## L10 CuNi
MS2 results
average vF: 3.409 10⁵ m/s

## hexagonal SnIn (#194)
r2SCAN meta-GGA results
remark: doubtful
average vF: 10.36 10⁵ m/s
total-energy difference E − E_Cmme: 3.84 meV per atom

## cubic ReO3 (Pm-3m), +2% uniaxial strain along [001], other dimensions held
DFT (PBE) results
average vF: 8.348 10⁵ m/s
total energy per atom referenced to zero strain: 9.835 meV per atom
uniaxial normal stress (compression negative): 11.29 GPa

## tetragonal ScBN2 (#123)
WC results
average vF: 4.601 10⁵ m/s

## tetragonal HgCdSTe (#123), lattice fixed to that of GeHgSTe
WC results
remark: doubtful
average vF: 7.749 10⁵ m/s

## orthorhombic Ta2SiGe (#47), lattice fixed to that of Hf2SiGe
DFT (PBE) results
remark: doubtful
average vF: 6.319 10⁵ m/s

## trigonal platinum dialuminide (#164)
DFT (PBE) results
remark: doubtful
average vF: 7.292 10⁵ m/s

## TiTaRu2 (Fm-3m)
DFT (PBE) results
average vF: 3.400 10⁵ m/s

## tetragonal AgTi2 (#139), lattice fixed to that of Zr2Ag
DFT (PBE) results
average vF: 3.029 10⁵ m/s

## hcp strontium
r2SCAN meta-GGA results
remark: doubtful
average vF: 2.985 10⁵ m/s

## trigonal AlCuAg2 (#156), under 5 GPa
r2SCAN meta-GGA results
remark: doubtful
average vF: 9.877 10⁵ m/s

## L12 AgCu3 (#221), biaxially strained by -2% in the (001) plane
TPSS results
remark: doubtful
average vF: 8.437 10⁵ m/s